r2SCAN+D3(BJ)-ATM run on Zr2Pd9Cu (No. 123), Zr-site Y (YZr), on 1 of 4 sublattice sites finished: near-Fermi-level density of states (DOS, window half-width ≈ 0.4 eV) = 0.647 states/eV per atom
HSE12s run on CrAl (No. 129), neutral vacancy on the Al sublattice (VAl), supercell size: 32 atoms finished: near-Fermi-level density of states (DOS, window half-width ≈ 0.4 eV) = 0.368 states/eV per atom